Formula & Symmetry & System & Functional & Work function Φ [eV] & observed \\
\hline
tetragonal FeCo$_4$Al$_3$ & P4/mmm & (110) surface plane, d$_{slab}$ = 4.0 Å & PBEsol+SOC & 4.75 & - \\
Ti$_2$GaGe$_3$ & - & (010)-cut slab, approximately 11 Å thick, indexed in the ordered unit cell, with Nb on the outermost Ti sites & HSE06 & 4.54 & - \\
orthorhombic CuSbTe & Pnma & (001) surface plane, d$_{slab}$ = 9.0 Å & LDA & 4.87 & - \\
hexagonal BaFe$_2$H$_6$ & P6/mmm & (10-11) surface plane, d$_{slab}$ = 12.3 Å & GAM & 3.45 & - \\
Sc6GeSe2S3 & C2/m & (010) surface, 11.2 Å film & HSE06 & 2.96 & - \\
tetragonal MoPd$_8$ & I4/mmm & (110) surface plane, d$_{slab}$ = 11.6 Å & r2SCAN & 4.81 & - \\
HfTiS$_2$Se$_2$ & - & isolated sheet & PBEsol & 5.41 & - \\
cubic TiCoNiZn & F-43m & (110) surface plane, d$_{slab}$ = 4.1 Å & r²SCAN+rVV10 & 4.35 & - \\
monoclinic AgAs$_2$ & P2$_1$/c & (001) surface plane, d$_{slab}$ = 3.9 Å & rev-vdW-DF2 & 4.89 & - \\
hexagonal cobaltous sulfide & - & (10-10) surface plane, d$_{slab}$ = 11.4 Å & HISS & 5.29 & CoS (P63/mmc): work function 4.21 eV (powder, UPS) \\
tetragonal TiV$_2$ & I4/mmm & (110) surface plane, d$_{slab}$ = 4.3 Å & HSEsol & 4.49 & - \\
tetragonal PtCu$_2$Al & I-4m2 & (100) surface plane, d$_{slab}$ = 3.7 Å & r2SCAN & 4.60 & - \\
ScIrGa$_2$ & - & (110)-cut slab, approximately 8 Å thick, indexed in the ordered unit cell, with Y on the outermost Sc sites & HSE06 & 3.00 & - \\
Ti$_3$V$_2$C$_5$ & - & (010)-cut slab, ~8 Å thick & LDA & 4.54 & - \\
Au2Al & - & (110) film, about 10 Å thick & HSE12s & 4.56 & - \\
tetragonal CoPt$_2$Ni & P4/mmm & (110) surface plane, d$_{slab}$ = 3.8 Å & rVV10+SOC & 5.49 & - \\